DFT results

r2SCAN+rVV10 predicts that VTc(110) (Pm-3m) on ScTaO₄(010) (P2/c), lattice match 3 (remark: this method failed a lab check: work of separation) has a separation work of 1.73 J/m^2. r2SCAN+rVV10 predicts that ErSb(100) (Fm-3m) on W(100) (Im-3m), lattice match 2 has a separation work of 3.90 J/m^2, a minimum interfacial distance of 2.89 Å and a Φ(ErSb) − Φ(W) of -0.348 eV. r2SCAN+rVV10 gives Fd-3m SrPd2(111) on P-3m1 Ba5Nb4O15(0001) (remark: this method failed a lab check: work of separation) a separation work of 1.70 J/m^2. r2SCAN+rVV10 predicts that Rb₂S₃(110) (Cmc2₁) on BaS(100) (Fm-3m) has a separation work of 0.267 J/m^2, a minimum interfacial distance of 3.24 Å and an interface dipole barrier of -0.0310 eV. r2SCAN+rVV10 gives Sn(100) (I4₁/amd) on Zr₃Al₃C₅(0001) (P6₃/mmc), lattice match 2 a separation work of 2.14 J/m^2, a minimum interfacial distance of 2.75 Å and a Φ(Sn) − Φ(Zr₃Al₃C₅) of 1.31 eV. r2SCAN+rVV10 predicts that SnO₂(101) (P4₂/mnm) on Sb₂Te₃(0001) (R-3m) has a separation work of 0.458 J/m^2, a minimum interfacial distance of 2.81 Å and an interface dipole barrier of 1.03 eV. r2SCAN+rVV10 predicts that a film of Li(110) on HfN(001) has an ideal work of separation (W_sep) of 1.76 J/m^2, a Wad (capped at 2γ_metal) of 1.10 J/m^2, a contact angle (CA) of 0 degrees and a metal–substrate distance of 2.18 Å. r2SCAN+rVV10 gives R-3m NaHoS2(10-14) on F-43m GaAs(100) a separation work of 0.830 J/m^2, a minimum interfacial distance of 2.49 Å and an interface dipole barrier of -1.24 eV. r2SCAN+rVV10 predicts that P63/mmc AlTi4N3(0001) on Fm-3m TbAs(100) has a separation work of 2.58 J/m^2, a minimum interfacial distance of 2.58 Å and a Φ(AlTi₄N₃) − Φ(TbAs) of 0.901 eV. r2SCAN+rVV10 predicts that P4mm BaTiO3(100) on R-3m AgScO2(01-12) has a separation work of 1.27 J/m^2, a minimum interfacial distance of 1.93 Å and an interface dipole barrier of 0.0789 eV. r2SCAN+rVV10 gives Pt₃Ge₂(100) (Pnma) on Cu(110) (Fm-3m) a separation work of 3.59 J/m^2, a minimum interfacial distance of 2.55 Å and a Φ(Pt₃Ge₂) − Φ(Cu) of 0.518 eV. r2SCAN+rVV10 gives PtAs₂(100) (Pa-3) on Xe(100) (Fm-3m) a separation work of 0.211 J/m^2, a minimum interfacial distance of 3.91 Å and an interface dipole barrier of 0.341 eV. r2SCAN+rVV10 predicts that Sr₂SnS₄(100) (Ama2) on Sb₂Te₃(0001) (R-3m) has a separation work of 0.272 J/m^2, a minimum interfacial distance of 3.24 Å and an interface dipole barrier of -0.269 eV. r2SCAN+rVV10 gives Ti₃Al(0001) (P6₃/mmc) on Ba₃P₂O₈(0001) (R-3m) (remark: this method failed a lab check: work of separation) a separation work of 0.921 J/m^2. r2SCAN+rVV10 gives PrN(100) (Fm-3m) on MgS(100) (Fm-3m), lattice match 2 a separation work of 0.557 J/m^2, a minimum interfacial distance of 2.14 Å and an interface dipole barrier of -0.830 eV. r2SCAN+rVV10 predicts that Fm-3m KCl(100) on P-3m1 SrMg2N2(0001) has a separation work of 0.270 J/m^2, a minimum interfacial distance of 2.72 Å and an interface dipole barrier of -1.20 eV. r2SCAN+rVV10 gives ScNi₂(100) (Fd-3m) on HfO₂(001) (P4₂/nmc) (remark: this method failed a lab check: work of separation) a separation work of 2.32 J/m^2. r2SCAN+rVV10 predicts that GeS(100) (Pnma) on Bi₂O₃(010) (P2₁/c) has a separation work of 0.414 J/m^2, a minimum interfacial distance of 1.94 Å and an interface dipole barrier of 1.41 eV. r2SCAN+rVV10 gives WC(10-11) (P-6m2) on Ge₂Sb₂Te₅(0001) (P-3m1) (remark: this method failed a lab check: work of separation) a separation work of 1.41 J/m^2. r2SCAN+rVV10 predicts that ZrTe₂(0001) (P-3m1) on AlInN₂(110) (Pmc2₁) [wurtzite (10-10)] (remark: this method failed a lab check: work of separation) has a separation work of 0.553 J/m^2. r2SCAN+rVV10 predicts that Ta₂C(0001) (P-3m1) on AlNbO₄(001) (C2/m) (remark: this method failed a lab check: work of separation) has a separation work of 2.26 J/m^2. r2SCAN+rVV10 gives Na(110) (Im-3m) on Cr(110) (Im-3m) a separation work of 1.53 J/m^2, a minimum interfacial distance of 2.97 Å and a Φ(Na) − Φ(Cr) of -1.81 eV. r2SCAN+rVV10 gives ZrMo₂(100) (Fd-3m) on Ni₃Sn₄(100) (C2/m) a separation work of 3.99 J/m^2, a minimum interfacial distance of 2.41 Å and a Φ(ZrMo₂) − Φ(Ni₃Sn₄) of -0.602 eV. r2SCAN+rVV10 gives P21/m HfS3(001) on Fd-3m Ge(111) a separation work of 0.808 J/m^2, a minimum interfacial distance of 2.30 Å and an interface dipole barrier of 0.853 eV. r2SCAN+rVV10 predicts that Na(110) (Im-3m) on YH₂(111) (Fm-3m), lattice match 3 has a separation work of 0.539 J/m^2, a minimum interfacial distance of 2.39 Å and a Φ(Na) − Φ(YH₂) of -0.0246 eV. r2SCAN+rVV10 predicts that R-3m Sr3P2O8(01-15) on Cm ScAl3N4(010) [wurtzite (11-20)] has a separation work of 1.12 J/m^2, a minimum interfacial distance of 1.90 Å and an interface dipole barrier of -0.565 eV. r2SCAN+rVV10 predicts that LaRh₂(111) (Fd-3m) on Li₂S(111) (Fm-3m) (remark: this method failed a lab check: work of separation) has a separation work of 1.22 J/m^2. r2SCAN+rVV10 predicts that Pm-3m PdCu3(100) on P-1 HfZrO4(001) [baddeleyite (001)] (remark: this method failed a lab check: work of separation) has a separation work of 1.44 J/m^2. r2SCAN+rVV10 gives P4/mmm BaNb7O9(001) on Fm-3m Cu(111), fit 4 a separation work of 1.39 J/m^2, a minimum interfacial distance of 2.54 Å and a Φ(BaNb₇O₉) − Φ(Cu) of -2.17 eV. r2SCAN+rVV10 predicts that CdS(110) (F-43m) on Gd₃NbO₇(100) (Cmcm) has a separation work of 1.20 J/m^2, a minimum interfacial distance of 2.17 Å and an interface dipole barrier of 1.95 eV. r2SCAN+rVV10 gives PbF₂(111) (Fm-3m) on TaON(100) (P2₁/c) a separation work of 1.41 J/m^2, a minimum interfacial distance of 2.04 Å and an interface dipole barrier of -1.48 eV. r2SCAN+rVV10 predicts that Hf(0001) (P6₃/mmc) on Mo₂B(101) (I4/mcm) has a separation work of 4.93 J/m^2, a minimum interfacial distance of 2.39 Å and a Φ(Hf) − Φ(Mo₂B) of 0.547 eV.